Simulation summary

Task: estimate the MACE-MPA-0 (machine-learned potential) result for HfGeSi2O8 (#3).
Answer: ΔE vs. C222 order -15.86 meV per atom